A Ge-on-Ga substitution in CuAu-ordered Ga₀.₅Al₀.₅As (P4̄m2) (atomically ordered alloy) was studied in DD-RSH-CAM (remark: not converged with the cell's size; a lower state may be missing; a charge may not be stable; this method missed its lab check on levels), where its no-phonon line energy for hole trapping by the defect in charge state 0 equals 1.75 eV, its Franck-Condon shift dFC for capture of a hole by a center of charge 0 equals 0.22 eV, its average phonon energy ⟨ħω⟩ for hole trapping at a defect of charge 0 equals 28 meV, its lower limit of the Huang-Rhys parameter for hole capture at q = 0 equals 7.8, its classical barrier for nonradiative hole capture in charge state 0 equals 2.70 eV and its emission maximum assuming radiative hole capture by a center of charge 0 equals 1.53 eV.
Interstitial Ta in GeSi3 (P-4m2) (an ordered alloy) was studied in HSE06 (remark: a lower state may be missing; this method missed its lab check on levels), where its no-phonon line energy for hole trapping by the defect in charge state 0 equals 0.50 eV, its Franck-Condon shift dFC for capture of a hole by a center of charge 0 equals 0.08 eV, its emission maximum assuming radiative hole capture by a center of charge 0 equals 0.42 eV and its spectral width of the emission at room temperature (h⁺ capture, initial q = 0) equals 0.15 eV.
Within HSE06, a Zn-on-W substitution in 2H-tungsten(IV) sulfide (P6₃/mmc) (remark: a lower state may be missing) is found to have a no-phonon line energy for hole trapping by the defect in charge state -2 of 1.09 eV, a Franck-Condon shift dFC for capture of a hole by a center of charge -2 of 0.06 eV, an emission maximum assuming radiative hole capture by a center of charge -2 of 1.03 eV and a spectral width of the emission at room temperature (h⁺ capture, initial q = -2) of 0.13 eV.
Within r²SCAN with HSE06 band edges, Re on Si's site in β-Si3N4 (P63/m) is found to have a ZPL energy for electron capture by the +1 charge state of 3.43 eV, an E_rel (e⁻ capture at q = +1) of 0.56 eV, a ⟨ħω⟩ (e⁻ capture, initial q = +1) of 104 meV, a Huang–Rhys factor (lower bound) for electron capture in the +1 charge state of 5.4, a classical ΔEb for nonradiative electron capture at charge +1 of 3.66 eV and a PL FWHM (300 K, electron capture, initial charge +1) of 0.58 eV.
Within HSE06, Pd at an interstitial site in cubic yttrium sesquioxide (remark: a lower state may be missing; this method missed its lab check on levels) is found to have a no-phonon line energy for hole trapping by the defect in charge state 0 of 2.89 eV, a Franck-Condon shift dFC for capture of a hole by a center of charge 0 of 1.84 eV, an emission maximum assuming radiative hole capture by a center of charge 0 of 1.06 eV and a spectral width of the emission at room temperature (h⁺ capture, initial q = 0) of 0.78 eV.
Ru on In's site in InAl7N8 (Cm) (an ordered alloy) was studied in HSE06, where its no-phonon line energy for hole trapping by the defect in charge state 0 equals 2.84 eV, its Franck-Condon shift dFC for capture of a hole by a center of charge 0 equals 0.66 eV, its average phonon energy ⟨ħω⟩ for hole trapping at a defect of charge 0 equals 81 meV, its lower limit of the Huang-Rhys parameter for hole capture at q = 0 equals 8.1, its classical barrier for nonradiative hole capture in charge state 0 equals 1.80 eV and its emission maximum assuming radiative hole capture by a center of charge 0 equals 2.18 eV.
C at an interstitial site in cubic gallium monophosphide was studied in DD-RSH-CAM (remark: a lower state may be missing; this method missed its lab check on levels), where its ZPL energy for electron capture by the +1 charge state equals 1.28 eV, its E_rel (e⁻ capture at q = +1) equals 0.21 eV, its ⟨ħω⟩ (e⁻ capture, initial q = +1) equals 37 meV, its Huang–Rhys factor (lower bound) for electron capture in the +1 charge state equals 5.7, its classical ΔEb for nonradiative electron capture at charge +1 equals 1.37 eV and its PL peak position for radiative electron capture by the +1 charge state equals 1.07 eV.
Within DD-RSH-CAM, a Br-on-O substitution in ordered Hf₀.₅Zr₀.₅O₂ (Cmmm) (Wyckoff site 4g with 1 Hf and 2 Zr neighbors at an average distance of 2.10 Å) (remark: a lower state may be missing; a charge may not be stable; this method missed its lab check on levels) is found to have a no-phonon line energy for hole trapping by the defect in charge state 0 of 5.78 eV, a Franck-Condon shift dFC for capture of a hole by a center of charge 0 of 0.84 eV, an average phonon energy ⟨ħω⟩ for hole trapping at a defect of charge 0 of 76 meV, a lower limit of the Huang-Rhys parameter for hole capture at q = 0 of 11.1, a classical barrier for nonradiative hole capture in charge state 0 of 7.26 eV and an emission maximum assuming radiative hole capture by a center of charge 0 of 4.94 eV.
A W-on-C substitution in 4H-carborundum (site 2b, first coordination shell 4 × Si, average site–Si distance 1.88 Å) was studied in HSE06, where its no-phonon line energy for hole trapping by the defect in charge state 0 equals 1.75 eV, its Franck-Condon shift dFC for capture of a hole by a center of charge 0 equals 0.24 eV, its average phonon energy ⟨ħω⟩ for hole trapping at a defect of charge 0 equals 88 meV, its lower limit of the Huang-Rhys parameter for hole capture at q = 0 equals 2.7, its classical barrier for nonradiative hole capture in charge state 0 equals 2.40 eV and its emission maximum assuming radiative hole capture by a center of charge 0 equals 1.51 eV.
Within DD-RSH-CAM, a Na-on-B substitution in cubic boron nitride is found to have a ZPL energy for electron capture by the -1 charge state of 3.75 eV, an E_rel (e⁻ capture at q = -1) of 0.68 eV, a ⟨ħω⟩ (e⁻ capture, initial q = -1) of 131 meV, a Huang–Rhys factor (lower bound) for electron capture in the -1 charge state of 5.2, a classical ΔEb for nonradiative electron capture at charge -1 of 3.42 eV and a PL peak position for radiative electron capture by the -1 charge state of 3.06 eV.
Within DD-RSH-CAM, N on O's site in alpha-Al2O3 (R-3c) (remark: this method missed its lab check on levels) is found to have a ZPL energy for electron capture by the 0 charge state of 5.62 eV, an E_rel (e⁻ capture at q = 0) of 1.60 eV, a ⟨ħω⟩ (e⁻ capture, initial q = 0) of 82 meV, a Huang–Rhys factor (lower bound) for electron capture in the 0 charge state of 19.6, a classical ΔEb for nonradiative electron capture at charge 0 of 2.52 eV and a PL peak position for radiative electron capture by the 0 charge state of 4.02 eV.
Within DD-RSH-CAM, an As-on-Cd substitution in wurtzite cadmium(II) selenide (remark: a charge may not be stable) is found to have a ZPL energy for electron capture by the +2 charge state of 1.70 eV, an E_rel (e⁻ capture at q = +2) of 0.41 eV, a ⟨ħω⟩ (e⁻ capture, initial q = +2) of 23 meV, a Huang–Rhys factor (lower bound) for electron capture in the +2 charge state of 17.5, a classical ΔEb for nonradiative electron capture at charge +2 of 1.00 eV and a PL peak position for radiative electron capture by the +2 charge state of 1.28 eV.
Pd at an interstitial site in baddeleyite (zirconium(IV) oxide) was studied in HSE06 (remark: a lower state may be missing; a charge may not be stable; this method missed its lab check on levels), where its no-phonon line energy for hole trapping by the defect in charge state +1 equals 3.10 eV, its Franck-Condon shift dFC for capture of a hole by a center of charge +1 equals 1.34 eV, its average phonon energy ⟨ħω⟩ for hole trapping at a defect of charge +1 equals 62 meV, its lower limit of the Huang-Rhys parameter for hole capture at q = +1 equals 21.7, its classical barrier for nonradiative hole capture in charge state +1 equals 0.57 eV and its emission maximum assuming radiative hole capture by a center of charge +1 equals 1.75 eV.
Within r²SCAN with HSE06 band edges + a polaron self-interaction correction, a Hf-on-Ta substitution in B-ditantalum pentoxide (remark: a charge may not be stable; this method missed its lab check on levels) is found to have a ZPL energy for electron capture by the 0 charge state of 3.87 eV, an E_rel (e⁻ capture at q = 0) of 1.20 eV, a ⟨ħω⟩ (e⁻ capture, initial q = 0) of 52 meV, a Huang–Rhys factor (lower bound) for electron capture in the 0 charge state of 23.0, a classical ΔEb for nonradiative electron capture at charge 0 of 1.48 eV and a PL FWHM (300 K, electron capture, initial charge 0) of 0.67 eV.
A Pt-on-W substitution in 2H-tungsten(IV) selenide was studied in DD-RSH-CAM, where its ZPL energy for electron capture by the 0 charge state equals 0.76 eV, its E_rel (e⁻ capture at q = 0) equals 0.06 eV, its PL peak position for radiative electron capture by the 0 charge state equals 0.71 eV and its PL FWHM (300 K, electron capture, initial charge 0) equals 0.13 eV.
Gd on Si's site in ZrSiO4 (I41/amd) was studied in r²SCAN with HSE06 band edges + a polaron self-interaction correction (remark: this method missed its lab check on levels), where its ZPL energy for electron capture by the 0 charge state equals 4.38 eV, its E_rel (e⁻ capture at q = 0) equals 1.52 eV, its ⟨ħω⟩ (e⁻ capture, initial q = 0) equals 81 meV, its classical ΔEb for nonradiative electron capture at charge 0 equals 1.35 eV and its PL FWHM (300 K, electron capture, initial charge 0) equals 0.86 eV.